compound, system, theory, remark, Arrhenius parameter E_a for the rate constant from the adsorbed state at 250 °C [eV], "common logarithm of the forward reaction rate coefficient (per second, from the adsorbed state) at 250 °C", "log k_b (base 10, backward reaction, s⁻¹) at 250 °C", log10 γ (γ = reaction probability per collision) at 250 °C
OH-terminated amorphous SiO2 (4.1 OH nm⁻²), "reaction Ru(tmm)(CO)3 → Ru(tmm)(CO)2* + CO (Ru(tmm)(CO)3 = tricarbonyl(trimethylenemethane)ruthenium) at a full inhibitor layer of tris(dimethylamino)(methyl)silane (bound by SiMe(NMe2)3 + H* → SiC5H15N2* + C2H7N; 1.4 per nm²), 1.45 nm² supercell, gas pressure 10 Pa", transition-state theory on rev-vdW-DF2//r²SCAN+rVV10, not checked against measurements; one patch of a glass that a learned potential made; the slab has a lower form; with estimated vibrations, 1.96, -7.0, 12.3, -19.9